First-principles data

Compound & Symmetry & Case & Theory & Remark & Calculated energy band gap [eV] & experiment \\
\hline
monoclinic RbIBr & C2/m & - & SCAN0 & - & 3.92 & - \\
tetragonal Ni$_2$PdIn & P4/mmm & - & hybrid DFT (HSE06) & doubtful: it relaxed to a cell whose proportions differ from the given one's by over 8% & 0.00 & - \\
tetragonal AgInSe$_2$ & - & - & hybrid DFT (HSE06) & - & 0.98 & band gap 1.18 eV \\
Mg6SnO8 & Fm-3m & - & LC-ωPBE & - & 11.15 & - \\
monoclinic ordered Mg$_{0.75}$Zn$_{0.25}$O & C2/m & (010) plane strained biaxially by +0.8% & hybrid DFT (HSE06) & - & 5.04 & - \\
monoclinic ordered SrNiRuSi$_{1.5}$Ge$_{0.5}$ & C2 & (001) plane strained biaxially by +1.5% & hybrid DFT (HSE06) & - & 0.00 & - \\
Sn5SSe2Te2 & R3m & on the lattice of Pb5SSe2Te2 & TASK & - & 0.81 & - \\
hexagonal IrAl$_2$ & P$\bar{6}$2m & - & HSE03 & - & 0.00 & - \\
rhombohedral Cd$_4$Zn$_3$S$_6$Se & R3m & (0001) plane strained biaxially by +0.5% & hybrid DFT (HSE06) & - & 1.73 & - \\
orthorhombic Cu$_6$SnMoSe$_4$S$_4$ & Imm2 & - & hybrid DFT (HSE06) & - & 1.39 & - \\
rhombohedral NiPtF$_6$ & R$\bar{3}$ & - & hybrid DFT (HSE06) & - & 4.44 & - \\
TiSiC2 & P-4m2 & - & hybrid DFT (HSE06) & - & 1.64 & - \\
tetragonal AgAlS$_2$ & P$\bar{4}$m2 & - & PBEsol+D3(BJ) & - & 1.44 & AgAlS2 (chalcopyrite, I-42d): band gap 3.13 eV \\
orthorhombic ordered SiZr$_{0.5}$Ti$_{0.5}$O$_4$ & Cmm2 & - & DFT-LDA & - & 1.77 & - \\
orthorhombic MgAuZn & Imma & - & rSCAN & - & 0.00 & - \\
InN & R3m & - & hybrid DFT (HSE06) & - & 0.55 & InN (wurtzite, P63mc): band gap 0.7 eV (298 K, approximate) \\